Simulation summary

Formula & Space group & Case & Method & Result \\
\hline
orthorhombic Au2 Cu1 V1 & Fmmm, No. 69 & - & DFT (PBE) & largest atomic spin magnetic moment 2.350 Bohr magnetons \\
monoclinic Ge3 Si7 & Cm, No. 8 & -1% (100) biaxial strain & Tersoff (force field) & mean atomic volume 20.5 Å³/atom \\
hexagonal Mo1 S4 Sn1 & P-6m2, No. 187 & - & PBE+D3(BJ) & mean atomic volume 19.4 Å³/atom \\
CuAgBrI & R3m & - & PBE+D3(BJ) & mean atomic volume 29.1 Å³/atom \\